Li3MnZr2Se6 (space group C2/m) by r2SCAN → nearest neighbours (Zr–Se) 2.71 Å, nearest neighbours (Mn–Se) 2.72 Å, nearest neighbours (Li–Se) 2.74 Å
Ti5Sn3Si (space group P63/mcm) by r2SCAN → resistivity times mean free path along worst axis 29.4 ×10⁻¹⁶ Ω m²
NaIn4I5 (space group I4/m) by r²SCAN+rVV10 → mean Bader basin volume (Na) 10.5 Å³, mean Bader basin volume (In) 32.3 Å³, mean Bader basin volume (I) 50.5 Å³
NbMnFe4 (space group F-43m) by r2SCAN → nearest neighbours (Fe–Fe) 2.39 Å, nearest neighbours (Mn–Fe) 2.82 Å, nearest neighbours (Nb–Fe) 2.82 Å
Sr2Ca3Mg (space group Cmmm) by r2SCAN → mean Bader charge (Sr) 0.76 e, mean Bader charge (Ca) 0.30 e, mean Bader charge (Mg) -2.42 e
Zr2WB6 (space group P6/mmm) by r2SCAN → formation energy -0.73 eV/atom
Cs4PbCl6 (space group R-3c) by r²SCAN+rVV10 → band centre from the valence band top (filled shells, Cl 3p) -1.42 eV
Ba3Mg3In8 (space group Immm) by r2SCAN → interband ε2 (3 eV) 12, interband ε2 (5 eV) 3.6
Sr2Ni2Zn (space group C2/c) by r2SCAN → wavelength (dip in reflectance) 450 nm, reflectance (dip in reflectance) 47 %
Ba2SrZn (space group P4/mmm) by r2SCAN → plasma frequency 2.85 eV, rms Fermi velocity 4.13 ×10⁵ m/s, resistivity times mean free path 26.7 ×10⁻¹⁶ Ω m², lowest plasma frequency 2.67 eV, highest plasma frequency 2.93 eV, resistivity times mean free path along best axis 24.7 ×10⁻¹⁶ Ω m²
ordered SrIn0.5Al0.5 (space group P4/mmm) by r2SCAN → field gradient's asymmetry (Al) 0.00, quadrupole coupling size (Al) 0.731 MHz, highest NQR line (Al) 0.219 MHz
TaPCl10 (space group P-1) by r²SCAN+rVV10 → electron density of states mass 1.9 m_e, effective density of conduction states at 300 K 6.7e+19 per cm³, distance to the next conduction band 0.03 eV, hole mass 5.4 m_e, hole density of states mass 5.8 m_e, effective density of valence states at 300 K 3.5e+20 per cm³